Relaxed structures from a DFT study of O3 adsorbed on Ru(0001) precovered with 5.9 CH3 per nm²

They can include metastable forms and reference structures, such as a clean host or a free molecule. Learned potentials proposed many of the starting structures, and made any amorphous part.

A slab (C6H18O3Ru64), relaxed in rev-vdW-DF2 with the first 32 atoms held:
91
Lattice="10.8425 0 0 -5.4212 9.3898 0 0 0 22.5" pbc="T T F"
Ru 0 1.565 6
Ru 2.711 1.565 6
Ru 5.421 1.565 6
Ru 8.132 1.565 6
Ru -1.355 3.912 6
Ru 1.355 3.912 6
Ru 4.066 3.912 6
Ru 6.777 3.912 6
Ru -2.711 6.26 6
Ru 0 6.26 6
Ru 2.711 6.26 6
Ru 5.421 6.26 6
Ru -4.066 8.607 6
Ru -1.355 8.607 6
Ru 1.355 8.607 6
Ru 4.066 8.607 6
Ru 1.355 0.783 8.138
Ru 4.066 0.783 8.138
Ru 6.777 0.783 8.138
Ru 9.487 0.783 8.138
Ru 0 3.13 8.138
Ru 2.711 3.13 8.138
Ru 5.421 3.13 8.138
Ru 8.132 3.13 8.138
Ru -1.355 5.477 8.138
Ru 1.355 5.477 8.138
Ru 4.066 5.477 8.138
Ru 6.777 5.477 8.138
Ru -2.711 7.825 8.138
Ru 0 7.825 8.138
Ru 2.711 7.825 8.138
Ru 5.421 7.825 8.138
Ru 1.356 3.901 10.246
Ru 6.776 3.915 10.25
Ru -4.063 8.616 10.247
Ru 4.07 8.608 10.249
Ru 5.442 1.538 10.279
Ru 8.121 1.541 10.28
Ru 0.02 1.556 10.269
Ru 2.7 1.556 10.265
Ru -1.351 3.909 10.264
Ru 4.062 3.906 10.251
Ru -2.718 6.248 10.264
Ru 5.437 6.246 10.264
Ru 0.016 6.265 10.282
Ru 2.708 6.256 10.274
Ru -1.346 8.599 10.261
Ru 1.358 8.601 10.25
Ru 4.056 0.834 12.328
Ru 9.493 0.847 12.334
Ru -0.036 3.115 12.32
Ru 2.74 3.122 12.321
Ru 5.378 3.125 12.307
Ru 8.157 3.121 12.316
Ru 1.339 5.441 12.349
Ru -1.374 5.49 12.323
Ru -2.691 7.815 12.301
Ru 5.351 7.806 12.319
Ru 1.343 0.714 12.378
Ru 6.774 0.767 12.389
Ru 6.772 5.424 12.369
Ru 4.1 5.523 12.351
Ru -0.019 7.784 12.441
Ru 2.72 7.79 12.478
O 4.142 7.031 13.736
C -1.338 2.413 14.04
C 4.012 2.417 14.036
O 1.386 7.409 14.049
C -1.452 7.096 14.064
O 1.383 5.97 14.264
H 3.115 2.956 14.45
H -1.448 6 14.354
H -2.48 7.465 14.351
C 1.31 0.528 14.522
C 6.755 0.802 14.53
H 3.984 1.392 14.48
H 9.518 1.395 14.5
H 4.901 2.922 14.482
H 8.61 2.934 14.464
H -0.445 2.954 14.456
C 6.596 5.368 14.508
H 5.674 4.874 14.848
H -0.761 7.57 14.777
H 2.237 0.075 14.902
H 7.626 0.249 14.911
H 5.853 0.307 14.916
H 6.782 1.832 14.916
H 6.545 6.409 14.86
H -4.956 9.305 14.873
H 1.224 1.538 14.951
H 7.46 4.867 14.971

A slab (C6H18O3Ru64), relaxed in rev-vdW-DF2 with the first 32 atoms held:
91
Lattice="10.8425 0 0 -5.4212 9.3898 0 0 0 22.5" pbc="T T F"
Ru 0 1.565 6
Ru 2.711 1.565 6
Ru 5.421 1.565 6
Ru 8.132 1.565 6
Ru -1.355 3.912 6
Ru 1.355 3.912 6
Ru 4.066 3.912 6
Ru 6.777 3.912 6
Ru -2.711 6.26 6
Ru 0 6.26 6
Ru 2.711 6.26 6
Ru 5.421 6.26 6
Ru -4.066 8.607 6
Ru -1.355 8.607 6
Ru 1.355 8.607 6
Ru 4.066 8.607 6
Ru 1.355 0.783 8.138
Ru 4.066 0.783 8.138
Ru 6.777 0.783 8.138
Ru 9.487 0.783 8.138
Ru 0 3.13 8.138
Ru 2.711 3.13 8.138
Ru 5.421 3.13 8.138
Ru 8.132 3.13 8.138
Ru -1.355 5.477 8.138
Ru 1.355 5.477 8.138
Ru 4.066 5.477 8.138
Ru 6.777 5.477 8.138
Ru -2.711 7.825 8.138
Ru 0 7.825 8.138
Ru 2.711 7.825 8.138
Ru 5.421 7.825 8.138
Ru 0.004 6.263 10.244
Ru 1.352 8.615 10.245
Ru 8.134 1.541 10.285
Ru 0.001 1.559 10.261
Ru 2.711 1.56 10.251
Ru 5.437 1.569 10.265
Ru -1.361 3.918 10.27
Ru 1.357 3.911 10.252
Ru 4.077 3.912 10.253
Ru 6.765 3.906 10.262
Ru -2.697 6.258 10.283
Ru 2.713 6.259 10.279
Ru 5.43 6.254 10.258
Ru -4.052 8.598 10.273
Ru -1.346 8.587 10.299
Ru 4.068 8.613 10.279
Ru 1.36 0.824 12.312
Ru 4.066 0.8 12.327
Ru 0.045 3.098 12.312
Ru 2.681 3.115 12.305
Ru 5.409 3.09 12.334
Ru 8.122 3.138 12.314
Ru 1.337 5.443 12.337
Ru 6.788 5.448 12.322
Ru 4.07 5.499 12.325
Ru 5.393 7.813 12.317
Ru 9.5 0.813 12.377
Ru 6.748 0.854 12.408
Ru -0.064 7.75 12.412
Ru 2.813 7.778 12.374
Ru -2.736 7.866 12.392
Ru -1.406 5.478 12.454
O 1.39 8.578 13.51
C 1.397 2.439 14.048
C 5.345 1.674 14.117
C 8.094 4.634 14.07
O -0.398 6.456 14.056
C 4.069 6.96 14.085
O 0.859 5.727 14.234
H 7.972 3.538 14.343
H 7.089 5.099 14.339
H 4.428 1.095 14.426
H 2.296 2.982 14.447
H 4.155 5.861 14.367
H 5.023 7.433 14.442
C 9.427 0.853 14.522
H 1.382 1.44 14.533
H 5.186 2.717 14.496
H 0.523 3.008 14.458
C -2.89 8.042 14.536
H 6.179 1.25 14.702
H 3.262 7.35 14.726
H -2.044 5.043 14.811
H 8.516 0.347 14.873
H 10.302 0.32 14.928
H 9.437 1.877 14.923
H -3.662 7.361 14.925
H -1.915 7.742 14.948
H -3.124 9.053 14.898

A slab (C6H18O3Ru64), relaxed in rev-vdW-DF2 with the first 32 atoms held:
91
Lattice="10.8425 0 0 -5.4212 9.3898 0 0 0 22.5" pbc="T T F"
Ru 0 1.565 6
Ru 2.711 1.565 6
Ru 5.421 1.565 6
Ru 8.132 1.565 6
Ru -1.355 3.912 6
Ru 1.355 3.912 6
Ru 4.066 3.912 6
Ru 6.777 3.912 6
Ru -2.711 6.26 6
Ru 0 6.26 6
Ru 2.711 6.26 6
Ru 5.421 6.26 6
Ru -4.066 8.607 6
Ru -1.355 8.607 6
Ru 1.355 8.607 6
Ru 4.066 8.607 6
Ru 1.355 0.783 8.138
Ru 4.066 0.783 8.138
Ru 6.777 0.783 8.138
Ru 9.487 0.783 8.138
Ru 0 3.13 8.138
Ru 2.711 3.13 8.138
Ru 5.421 3.13 8.138
Ru 8.132 3.13 8.138
Ru -1.355 5.477 8.138
Ru 1.355 5.477 8.138
Ru 4.066 5.477 8.138
Ru 6.777 5.477 8.138
Ru -2.711 7.825 8.138
Ru 0 7.825 8.138
Ru 2.711 7.825 8.138
Ru 5.421 7.825 8.138
Ru 0 1.587 10.268
Ru 2.709 1.564 10.26
Ru 5.437 1.563 10.272
Ru 8.128 1.565 10.254
Ru -1.328 3.888 10.27
Ru 1.337 3.926 10.28
Ru 4.069 3.924 10.264
Ru 6.778 3.905 10.262
Ru 2.717 6.244 10.264
Ru 5.421 6.245 10.251
Ru -2.708 6.269 10.268
Ru 0.015 6.251 10.266
Ru -4.044 8.597 10.263
Ru -1.361 8.598 10.257
Ru 1.357 8.609 10.251
Ru 4.064 8.594 10.256
Ru 1.321 0.742 12.316
Ru 9.505 0.733 12.312
Ru 4.07 0.815 12.314
Ru 6.788 0.755 12.346
Ru 2.745 3.11 12.319
Ru 5.379 3.096 12.334
Ru 8.095 3.154 12.33
Ru 6.809 5.449 12.324
Ru -1.391 5.464 12.313
Ru 2.671 7.833 12.325
Ru 0.019 7.868 12.32
Ru 5.426 7.856 12.302
Ru 1.359 5.479 12.427
Ru 4.118 5.52 12.369
Ru -2.671 7.845 12.369
Ru -0.008 3.101 12.51
C 8.133 4.654 14.035
C 5.395 9.374 14.033
C 4.057 2.343 14.051
C 1.354 8.614 14.066
O -0.102 2.986 14.239
H 9.919 0.527 14.438
H 0.844 0.565 14.439
H 8.161 3.607 14.445
H -1.765 5.123 14.422
O 1.203 5.557 14.364
H 6.784 0.256 14.507
H 4.064 1.321 14.504
H 3.152 2.865 14.467
H 4.943 2.876 14.487
H 7.293 5.169 14.549
C 4.302 5.726 14.495
C -2.542 7.895 14.514
H 0.465 8.094 14.5
H 2.238 8.085 14.499
H 5.42 8.379 14.528
H 3.579 5.005 14.91
H 5.304 5.495 14.886
H 4.016 6.723 14.864
H -3.429 7.38 14.917
H -1.647 7.376 14.889
H -2.537 8.921 14.91
O 1.543 4.659 15.24

A slab (C6H18O3Ru64), relaxed in rev-vdW-DF2 with the first 32 atoms held:
91
Lattice="10.8425 0 0 -5.4212 9.3898 0 0 0 22.5" pbc="T T F"
Ru 0 1.565 6
Ru 2.711 1.565 6
Ru 5.421 1.565 6
Ru 8.132 1.565 6
Ru -1.355 3.912 6
Ru 1.355 3.912 6
Ru 4.066 3.912 6
Ru 6.777 3.912 6
Ru -2.711 6.26 6
Ru 0 6.26 6
Ru 2.711 6.26 6
Ru 5.421 6.26 6
Ru -4.066 8.607 6
Ru -1.355 8.607 6
Ru 1.355 8.607 6
Ru 4.066 8.607 6
Ru 1.355 0.783 8.138
Ru 4.066 0.783 8.138
Ru 6.777 0.783 8.138
Ru 9.487 0.783 8.138
Ru 0 3.13 8.138
Ru 2.711 3.13 8.138
Ru 5.421 3.13 8.138
Ru 8.132 3.13 8.138
Ru -1.355 5.477 8.138
Ru 1.355 5.477 8.138
Ru 4.066 5.477 8.138
Ru 6.777 5.477 8.138
Ru -2.711 7.825 8.138
Ru 0 7.825 8.138
Ru 2.711 7.825 8.138
Ru 5.421 7.825 8.138
Ru 4.059 3.909 10.243
Ru 6.785 3.908 10.23
Ru -2.702 6.246 10.246
Ru 0.028 1.552 10.269
Ru 2.705 1.583 10.296
Ru 5.439 1.573 10.284
Ru 8.13 1.572 10.265
Ru -1.36 3.89 10.272
Ru 1.383 3.894 10.312
Ru 0.003 6.245 10.252
Ru 2.717 6.26 10.258
Ru 5.423 6.254 10.274
Ru -4.073 8.615 10.275
Ru -1.356 8.603 10.25
Ru 1.366 8.618 10.263
Ru 4.061 8.598 10.272
Ru 4.092 0.75 12.334
Ru 9.451 0.786 12.306
Ru -0.025 3.113 12.329
Ru -1.333 5.506 12.305
Ru 1.356 5.5 12.338
Ru 6.81 5.487 12.322
Ru -2.665 7.788 12.297
Ru -0.034 7.779 12.285
Ru 2.707 7.796 12.336
Ru 5.427 7.832 12.349
Ru 1.333 0.698 12.391
Ru 6.691 0.747 12.376
Ru 5.509 3.122 12.369
Ru 4.032 5.574 12.388
Ru 2.602 3.038 12.495
Ru 8.124 3.09 12.452
O 4.108 3.928 13.482
O 6.765 3.467 14.046
C 9.435 2.43 14.091
C 2.597 6.4 14.114
C -1.373 6.937 14.06
C 5.596 0.664 14.247
O 6.782 4.922 14.22
C -4.669 8.974 14.238
H 4.449 0.653 14.316
H -0.376 2.823 14.338
H 5.719 7.927 14.339
H 9.436 1.337 14.364
H 1.663 5.839 14.413
H -1.417 5.882 14.444
H -2.278 7.427 14.489
H -0.493 7.401 14.549
H 2.464 7.439 14.512
C 2.157 2.67 14.598
H 3.429 5.944 14.68
H 0.085 0.218 14.836
H 5.882 1.576 14.792
H 8.777 2.899 14.84
H -3.711 8.874 14.769
H 0.47 9.166 14.825
H 1.401 1.929 14.872
H 3.124 2.368 15.022
H 1.879 3.646 15.021

A slab (C6H18O3Ru64), relaxed in rev-vdW-DF2 with the first 32 atoms held:
91
Lattice="10.8425 0 0 -5.4212 9.3898 0 0 0 22.5" pbc="T T F"
Ru 0 1.565 6
Ru 2.711 1.565 6
Ru 5.421 1.565 6
Ru 8.132 1.565 6
Ru -1.355 3.912 6
Ru 1.355 3.912 6
Ru 4.066 3.912 6
Ru 6.777 3.912 6
Ru -2.711 6.26 6
Ru 0 6.26 6
Ru 2.711 6.26 6
Ru 5.421 6.26 6
Ru -4.066 8.607 6
Ru -1.355 8.607 6
Ru 1.355 8.607 6
Ru 4.066 8.607 6
Ru 1.355 0.783 8.138
Ru 4.066 0.783 8.138
Ru 6.777 0.783 8.138
Ru 9.487 0.783 8.138
Ru 0 3.13 8.138
Ru 2.711 3.13 8.138
Ru 5.421 3.13 8.138
Ru 8.132 3.13 8.138
Ru -1.355 5.477 8.138
Ru 1.355 5.477 8.138
Ru 4.066 5.477 8.138
Ru 6.777 5.477 8.138
Ru -2.711 7.825 8.138
Ru 0 7.825 8.138
Ru 2.711 7.825 8.138
Ru 5.421 7.825 8.138
Ru 6.77 3.911 10.245
Ru 0.011 6.266 10.242
Ru 1.354 8.609 10.244
Ru 0.023 1.548 10.256
Ru 2.721 1.554 10.252
Ru 5.415 1.565 10.264
Ru 8.124 1.555 10.266
Ru -1.342 3.929 10.271
Ru 1.361 3.926 10.284
Ru 4.081 3.892 10.266
Ru -2.698 6.241 10.256
Ru 5.437 6.25 10.255
Ru 2.688 6.259 10.308
Ru -4.05 8.625 10.261
Ru -1.338 8.63 10.306
Ru 4.069 8.594 10.266
Ru 6.782 0.792 12.346
Ru 9.509 0.829 12.313
Ru -0.044 3.069 12.309
Ru 2.709 3.138 12.325
Ru 8.156 3.1 12.305
Ru 4.096 5.497 12.304
Ru 6.836 5.464 12.31
Ru -2.714 7.788 12.321
Ru 5.414 7.815 12.294
Ru 1.357 0.747 12.363
Ru 5.478 3.117 12.365
Ru -1.397 5.475 12.416
Ru 0.028 7.792 12.399
Ru 2.837 7.779 12.422
Ru 4.045 0.785 12.541
Ru 1.421 5.359 12.48
O 0.029 6.192 13.631
O 1.448 8.654 13.58
C 9.395 2.338 14.057
C -2.785 6.197 14.101
C 4.184 7.053 14.098
O 4.222 0.49 14.238
H 2.603 3.305 14.297
C 2.038 4.303 14.271
H 7.048 5.822 14.422
H 4.335 5.976 14.388
H -2.749 7.283 14.4
H 5.149 7.558 14.388
C 1.259 0.618 14.513
H 9.348 1.308 14.489
H -0.566 2.831 14.523
H 8.492 2.868 14.457
C 5.675 3.082 14.514
H 6.184 2.161 14.838
H 1.109 4.102 14.823
H -2.055 5.692 14.756
H 3.42 7.454 14.787
H 2.12 0.05 14.887
H 0.329 0.162 14.88
H 1.328 1.634 14.928
H 4.663 3.056 14.94
H 6.214 3.95 14.919
H 2.669 4.968 14.875

A slab (C6H18O3Ru64), relaxed in rev-vdW-DF2 with the first 32 atoms held:
91
Lattice="10.8425 0 0 -5.4212 9.3898 0 0 0 25" pbc="T T F"
Ru 0 1.565 6
Ru 2.711 1.565 6
Ru 5.421 1.565 6
Ru 8.132 1.565 6
Ru -1.355 3.912 6
Ru 1.355 3.912 6
Ru 4.066 3.912 6
Ru 6.777 3.912 6
Ru -2.711 6.26 6
Ru 0 6.26 6
Ru 2.711 6.26 6
Ru 5.421 6.26 6
Ru -4.066 8.607 6
Ru -1.355 8.607 6
Ru 1.355 8.607 6
Ru 4.066 8.607 6
Ru 1.355 0.783 8.138
Ru 4.066 0.783 8.138
Ru 6.777 0.783 8.138
Ru 9.487 0.783 8.138
Ru 0 3.13 8.138
Ru 2.711 3.13 8.138
Ru 5.421 3.13 8.138
Ru 8.132 3.13 8.138
Ru -1.355 5.477 8.138
Ru 1.355 5.477 8.138
Ru 4.066 5.477 8.138
Ru 6.777 5.477 8.138
Ru -2.711 7.825 8.138
Ru 0 7.825 8.138
Ru 2.711 7.825 8.138
Ru 5.421 7.825 8.138
Ru 0 1.571 10.259
Ru 2.719 1.563 10.272
Ru 5.421 1.57 10.263
Ru 8.141 1.563 10.27
Ru -1.345 3.898 10.284
Ru 1.359 3.899 10.251
Ru 4.077 3.898 10.287
Ru 6.783 3.899 10.252
Ru -2.708 6.253 10.264
Ru 0.012 6.268 10.268
Ru 2.714 6.253 10.265
Ru 5.433 6.268 10.268
Ru -4.073 8.611 10.252
Ru -1.33 8.602 10.273
Ru 1.349 8.61 10.253
Ru 4.091 8.602 10.273
Ru 1.368 0.753 12.328
Ru 4.027 0.76 12.344
Ru 6.791 0.754 12.329
Ru 9.446 0.761 12.344
Ru 2.702 3.134 12.349
Ru 8.126 3.136 12.349
Ru 1.367 5.428 12.327
Ru 6.792 5.429 12.326
Ru -1.313 5.503 12.34
Ru 4.107 5.503 12.341
Ru -2.742 7.868 12.308
Ru 2.682 7.87 12.31
Ru 0.029 3.133 12.356
Ru 5.452 3.132 12.356
Ru -0.027 7.748 12.376
Ru 5.395 7.749 12.374
C 2.628 0.037 14.046
C 8.065 0.046 14.038
C 1.381 3.831 14.056
C 6.851 3.834 14.059
H -1.133 5.82 14.341
H 4.277 5.842 14.341
C -0.544 6.803 14.256
C 4.887 6.811 14.258
H 7.165 0.591 14.444
H 2.288 3.286 14.448
H 3.542 0.522 14.484
H 1.748 0.593 14.472
H 8.944 0.556 14.517
H 0.503 3.328 14.543
H 5.925 3.329 14.458
H 7.712 3.292 14.537
H 1.439 4.846 14.513
H 6.868 4.85 14.516
H -2.863 8.403 14.484
H 2.574 8.412 14.479
H 0.39 6.585 14.795
H 5.82 6.579 14.794
H -1.136 7.503 14.86
H 4.31 7.526 14.86
O 8.46 2.213 16.518
O -0.355 3.026 16.957
O -1.519 2.645 17.411

A slab (C6H18O3Ru64), relaxed in rev-vdW-DF2 with the first 32 atoms held:
91
Lattice="10.8425 0 0 -5.4212 9.3898 0 0 0 25" pbc="T T F"
Ru 0 1.565 6
Ru 2.711 1.565 6
Ru 5.421 1.565 6
Ru 8.132 1.565 6
Ru -1.355 3.912 6
Ru 1.355 3.912 6
Ru 4.066 3.912 6
Ru 6.777 3.912 6
Ru -2.711 6.26 6
Ru 0 6.26 6
Ru 2.711 6.26 6
Ru 5.421 6.26 6
Ru -4.066 8.607 6
Ru -1.355 8.607 6
Ru 1.355 8.607 6
Ru 4.066 8.607 6
Ru 1.355 0.783 8.138
Ru 4.066 0.783 8.138
Ru 6.777 0.783 8.138
Ru 9.487 0.783 8.138
Ru 0 3.13 8.138
Ru 2.711 3.13 8.138
Ru 5.421 3.13 8.138
Ru 8.132 3.13 8.138
Ru -1.355 5.477 8.138
Ru 1.355 5.477 8.138
Ru 4.066 5.477 8.138
Ru 6.777 5.477 8.138
Ru -2.711 7.825 8.138
Ru 0 7.825 8.138
Ru 2.711 7.825 8.138
Ru 5.421 7.825 8.138
Ru 1.356 3.901 10.246
Ru 6.776 3.915 10.25
Ru -4.063 8.615 10.248
Ru 4.069 8.608 10.249
Ru 5.442 1.538 10.279
Ru 8.121 1.54 10.28
Ru 0.02 1.556 10.27
Ru 2.7 1.556 10.265
Ru -1.351 3.909 10.263
Ru 4.062 3.906 10.251
Ru -2.718 6.248 10.264
Ru 5.437 6.245 10.265
Ru 0.016 6.264 10.282
Ru 2.708 6.255 10.274
Ru -1.347 8.599 10.261
Ru 1.358 8.601 10.25
Ru 4.056 0.833 12.328
Ru 9.493 0.846 12.335
Ru -0.036 3.115 12.321
Ru 2.74 3.121 12.321
Ru 5.377 3.125 12.306
Ru 8.157 3.121 12.316
Ru 1.338 5.441 12.35
Ru -1.375 5.49 12.323
Ru -2.691 7.814 12.302
Ru 5.35 7.805 12.32
Ru 1.343 0.713 12.379
Ru 6.773 0.767 12.389
Ru 6.771 5.424 12.369
Ru 4.099 5.522 12.351
Ru -0.019 7.784 12.441
Ru 2.719 7.79 12.478
O 4.14 7.031 13.736
C -1.337 2.412 14.04
C 4.012 2.417 14.037
O 1.385 7.41 14.049
C -1.456 7.09 14.066
O 1.383 5.97 14.264
H -1.451 5.993 14.357
H -2.481 7.46 14.356
C 1.311 0.524 14.522
C 6.754 0.801 14.53
H 3.984 1.392 14.48
H 9.518 1.395 14.5
H 4.902 2.921 14.481
H 8.61 2.933 14.464
H -0.445 2.953 14.458
H 3.116 2.956 14.452
C 6.588 5.365 14.508
H 5.663 4.876 14.846
H -0.758 7.565 14.772
H 2.24 0.073 14.902
H 7.624 0.247 14.912
H 5.851 0.307 14.915
H 6.782 1.831 14.916
H 6.543 6.406 14.862
H -4.953 9.298 14.873
H 1.221 1.533 14.952
H 7.449 4.859 14.972

A slab (C6H18O3Ru64), relaxed in rev-vdW-DF2 with the first 32 atoms held:
91
Lattice="10.8425 0 0 -5.4212 9.3898 0 0 0 25" pbc="T T F"
Ru 0 1.565 6
Ru 2.711 1.565 6
Ru 5.421 1.565 6
Ru 8.132 1.565 6
Ru -1.355 3.912 6
Ru 1.355 3.912 6
Ru 4.066 3.912 6
Ru 6.777 3.912 6
Ru -2.711 6.26 6
Ru 0 6.26 6
Ru 2.711 6.26 6
Ru 5.421 6.26 6
Ru -4.066 8.607 6
Ru -1.355 8.607 6
Ru 1.355 8.607 6
Ru 4.066 8.607 6
Ru 1.355 0.783 8.138
Ru 4.066 0.783 8.138
Ru 6.777 0.783 8.138
Ru 9.487 0.783 8.138
Ru 0 3.13 8.138
Ru 2.711 3.13 8.138
Ru 5.421 3.13 8.138
Ru 8.132 3.13 8.138
Ru -1.355 5.477 8.138
Ru 1.355 5.477 8.138
Ru 4.066 5.477 8.138
Ru 6.777 5.477 8.138
Ru -2.711 7.825 8.138
Ru 0 7.825 8.138
Ru 2.711 7.825 8.138
Ru 5.421 7.825 8.138
Ru -1.359 3.908 10.247
Ru 4.074 3.916 10.249
Ru 1.371 8.617 10.232
Ru 8.134 1.543 10.277
Ru 0.004 1.56 10.259
Ru 2.711 1.551 10.252
Ru 5.439 1.57 10.262
Ru 1.349 3.936 10.257
Ru 6.77 3.908 10.261
Ru -2.698 6.268 10.284
Ru 0.021 6.252 10.261
Ru 2.691 6.258 10.286
Ru 5.439 6.258 10.266
Ru -4.045 8.594 10.267
Ru -1.357 8.593 10.277
Ru 4.068 8.608 10.281
Ru 1.369 0.819 12.308
Ru 4.064 0.834 12.325
Ru 0.031 3.105 12.315
Ru 2.682 3.104 12.294
Ru 5.42 3.093 12.33
Ru 8.128 3.148 12.302
Ru 6.763 5.427 12.336
Ru 4.082 5.506 12.323
Ru 5.407 7.818 12.315
Ru 6.748 0.847 12.401
Ru 9.494 0.819 12.374
Ru -1.432 5.504 12.444
Ru -0.081 7.779 12.359
Ru 2.798 7.787 12.382
Ru 1.362 5.431 12.52
Ru -2.711 7.868 12.591
O 1.369 8.577 13.515
O -1.267 7.021 13.762
C 1.403 2.411 14.037
C 5.347 1.697 14.117
C 8.091 4.577 14.083
C 4.042 6.947 14.092
O 1.325 5.454 14.254
H 4.43 1.112 14.416
H 0.517 2.982 14.424
H 2.281 2.989 14.431
H 7.96 3.499 14.386
H 7.115 5.079 14.375
H 4.117 5.841 14.352
C 9.372 0.887 14.517
H 5.183 2.732 14.514
H 4.975 7.407 14.487
H 1.405 1.433 14.555
C -3.389 8.269 14.613
H 6.182 1.263 14.692
H 3.207 7.302 14.719
H -1.99 4.993 14.764
H -4.322 8.816 14.794
H 8.45 0.394 14.859
H 9.39 1.914 14.911
H 10.227 0.35 14.954
H -3.458 7.282 15.093
H -2.555 8.818 15.076

A slab (C6H18O3Ru64), relaxed in rev-vdW-DF2 with the first 32 atoms held:
91
Lattice="10.8425 0 0 -5.4212 9.3898 0 0 0 25" pbc="T T F"
Ru 0 1.565 6
Ru 2.711 1.565 6
Ru 5.421 1.565 6
Ru 8.132 1.565 6
Ru -1.355 3.912 6
Ru 1.355 3.912 6
Ru 4.066 3.912 6
Ru 6.777 3.912 6
Ru -2.711 6.26 6
Ru 0 6.26 6
Ru 2.711 6.26 6
Ru 5.421 6.26 6
Ru -4.066 8.607 6
Ru -1.355 8.607 6
Ru 1.355 8.607 6
Ru 4.066 8.607 6
Ru 1.355 0.783 8.138
Ru 4.066 0.783 8.138
Ru 6.777 0.783 8.138
Ru 9.487 0.783 8.138
Ru 0 3.13 8.138
Ru 2.711 3.13 8.138
Ru 5.421 3.13 8.138
Ru 8.132 3.13 8.138
Ru -1.355 5.477 8.138
Ru 1.355 5.477 8.138
Ru 4.066 5.477 8.138
Ru 6.777 5.477 8.138
Ru -2.711 7.825 8.138
Ru 0 7.825 8.138
Ru 2.711 7.825 8.138
Ru 5.421 7.825 8.138
Ru 1.359 3.916 10.244
Ru 0.011 6.267 10.248
Ru 0.008 1.565 10.252
Ru 2.722 1.572 10.268
Ru 5.446 1.558 10.26
Ru 8.129 1.564 10.253
Ru -1.347 3.905 10.277
Ru 4.06 3.912 10.283
Ru 6.779 3.909 10.262
Ru 2.715 6.237 10.303
Ru -2.705 6.265 10.275
Ru 5.419 6.25 10.269
Ru -4.054 8.601 10.261
Ru -1.347 8.582 10.283
Ru 1.352 8.611 10.266
Ru 4.076 8.603 10.254
Ru 1.319 0.749 12.31
Ru 6.795 0.743 12.336
Ru 4.085 0.79 12.307
Ru 9.521 0.768 12.307
Ru 0.019 3.094 12.337
Ru 5.42 3.097 12.319
Ru 8.131 3.155 12.328
Ru 6.808 5.461 12.32
Ru 2.717 7.845 12.334
Ru 5.42 7.868 12.312
Ru -1.451 5.43 12.366
Ru 1.424 5.403 12.41
Ru 4.105 5.525 12.394
Ru -2.718 7.851 12.374
Ru 0.029 7.9 12.4
Ru 2.765 3.128 12.459
O -0.026 6.237 13.502
C -0.037 0.095 14.049
C 4.099 2.28 14.067
O 1.763 4.112 14.054
C 8.109 4.613 14.085
C 1.461 8.732 14.123
O 0.503 3.386 14.233
H 4.227 1.18 14.328
H 5.106 2.742 14.334
H 9.904 0.643 14.44
H 8.034 3.519 14.38
H 7.157 5.085 14.447
H 2.372 8.142 14.429
H 7.036 0.371 14.533
H 0.834 0.667 14.46
C 4.244 5.7 14.537
C -2.652 7.89 14.52
H 5.396 8.49 14.541
H -1.919 5.02 14.707
H 0.615 8.29 14.68
H 3.402 2.677 14.823
H 4.963 4.964 14.931
H 3.249 5.469 14.945
H 4.551 6.691 14.901
H -3.523 7.353 14.929
H -1.737 7.391 14.87
H -2.668 8.915 14.919

A slab (C6H18O3Ru64), relaxed in rev-vdW-DF2 with the first 32 atoms held:
91
Lattice="10.8425 0 0 -5.4212 9.3898 0 0 0 25" pbc="T T F"
Ru 0 1.565 6
Ru 2.711 1.565 6
Ru 5.421 1.565 6
Ru 8.132 1.565 6
Ru -1.355 3.912 6
Ru 1.355 3.912 6
Ru 4.066 3.912 6
Ru 6.777 3.912 6
Ru -2.711 6.26 6
Ru 0 6.26 6
Ru 2.711 6.26 6
Ru 5.421 6.26 6
Ru -4.066 8.607 6
Ru -1.355 8.607 6
Ru 1.355 8.607 6
Ru 4.066 8.607 6
Ru 1.355 0.783 8.138
Ru 4.066 0.783 8.138
Ru 6.777 0.783 8.138
Ru 9.487 0.783 8.138
Ru 0 3.13 8.138
Ru 2.711 3.13 8.138
Ru 5.421 3.13 8.138
Ru 8.132 3.13 8.138
Ru -1.355 5.477 8.138
Ru 1.355 5.477 8.138
Ru 4.066 5.477 8.138
Ru 6.777 5.477 8.138
Ru -2.711 7.825 8.138
Ru 0 7.825 8.138
Ru 2.711 7.825 8.138
Ru 5.421 7.825 8.138
Ru 4.058 3.909 10.243
Ru 6.785 3.907 10.23
Ru -2.702 6.246 10.246
Ru -1.356 8.603 10.25
Ru 0.028 1.552 10.268
Ru 2.705 1.582 10.296
Ru 5.439 1.572 10.284
Ru 8.13 1.572 10.265
Ru -1.36 3.89 10.272
Ru 1.384 3.894 10.312
Ru 0.003 6.245 10.252
Ru 2.717 6.259 10.258
Ru 5.423 6.253 10.274
Ru -4.073 8.615 10.275
Ru 1.366 8.618 10.263
Ru 4.061 8.598 10.272
Ru 4.092 0.75 12.334
Ru 9.451 0.786 12.305
Ru -0.025 3.113 12.329
Ru -1.333 5.506 12.305
Ru 1.356 5.5 12.338
Ru 6.809 5.486 12.322
Ru -2.665 7.788 12.297
Ru -0.034 7.779 12.285
Ru 2.708 7.797 12.336
Ru 5.426 7.831 12.348
Ru 1.332 0.698 12.391
Ru 6.691 0.747 12.376
Ru 5.509 3.122 12.368
Ru 4.032 5.573 12.388
Ru 2.602 3.038 12.495
Ru 8.124 3.09 12.452
O 4.108 3.927 13.482
O 6.764 3.464 14.046
C -1.405 2.442 14.093
C 2.597 6.399 14.114
C -1.377 6.936 14.06
C 5.601 0.659 14.248
O 6.78 4.919 14.22
C -4.68 8.974 14.238
H 4.454 0.65 14.317
H -0.371 2.831 14.336
H 5.714 7.923 14.338
H 9.434 1.351 14.373
H 1.663 5.838 14.414
H -1.422 5.881 14.443
H -2.283 7.425 14.488
H 2.464 7.438 14.51
C 2.159 2.664 14.597
H -0.498 7.4 14.551
H 3.429 5.944 14.68
H 0.068 0.213 14.835
H 5.888 1.571 14.794
H 8.783 2.921 14.839
H -3.722 8.879 14.771
H 0.474 9.161 14.825
H 1.403 1.923 14.87
H 3.126 2.363 15.021
H 1.88 3.64 15.022
